First-principles data

We ran VASP (mBJ) on 1e15 cm⁻³ doped AlGa3As2P2 of thickness 1 µm (remark: an upper limit) and found that its log₁₀ of the tunnelling current density Jt at the breakdown voltage is -20 A/cm².
When 1e15 cm⁻³ doped AlGa2InAs4 of thickness 0.5 µm is calculated with band-to-band tunnelling in the simulated diode, from HSE06-matched PBE bands, the log₁₀ of the tunnelling current density Jt at the breakdown voltage is -8.67 A/cm².
We ran VASP (PBE) on a zb-BN layer (thickness d = 20 µm, doping N = 2 × 10¹⁵ cm⁻³) (remark: an upper limit) and found that its log₁₀ of the tunnelling current density Jt at the breakdown voltage is -20 A/cm².
We ran band-to-band tunnelling in the simulated diode, from HSE06-matched PBE bands on a 0.5 µm thick InP layer with a doping concentration of 1 × 10¹⁶ cm⁻³ and found that its log₁₀ of the tunnelling current density Jt at the breakdown voltage is -10.8 A/cm².
When a zb-BN layer (thickness d = 20 µm, doping N = 2 × 10¹⁵ cm⁻³) is calculated with Quantum ESPRESSO (PBE) (remark: an upper limit), the log₁₀ of the tunnelling current density Jt at the breakdown voltage is -20 A/cm².
When a 10 µm thick 3C-C layer with a doping concentration of 5 × 10¹⁵ cm⁻³ is calculated with VASP (PBE) (remark: an upper limit), the log₁₀ of the tunnelling current density Jt at the breakdown voltage is -20 A/cm².
We ran Quantum ESPRESSO (PBE) on 10 µm of 2H-SiC, doped to 3e15 cm⁻³ (remark: an upper limit) and found that its log₁₀ of the tunnelling current density Jt at the breakdown voltage is -20 A/cm².
We ran VASP (mBJ) on 5e15 cm⁻³ doped Ga2AsP of thickness 0.7 µm (remark: an upper limit) and found that its log₁₀ of the tunnelling current density Jt at the breakdown voltage is -20 A/cm².
We ran VASP (mBJ) on 1e15 cm⁻³ doped AlGaAs2 of thickness 1.15 µm (remark: an upper limit) and found that its log₁₀ of the tunnelling current density Jt at the breakdown voltage is -20 A/cm².
When a zb-BP layer (thickness d = 20 µm, doping N = 2 × 10¹⁵ cm⁻³) is calculated with VASP (mBJ) (remark: an upper limit), the log₁₀ of the tunnelling current density Jt at the breakdown voltage is -20 A/cm².
When 1e15 cm⁻³ doped Ga4As3P of thickness 0.5 µm is calculated with VASP (mBJ) (remark: an upper limit), the log₁₀ of the tunnelling current density Jt at the breakdown voltage is -20 A/cm².
We ran VASP (mBJ) on 1e15 cm⁻³ doped Ga4AsP3 of thickness 1.5 µm (remark: an upper limit) and found that its log₁₀ of the tunnelling current density Jt at the breakdown voltage is -20 A/cm².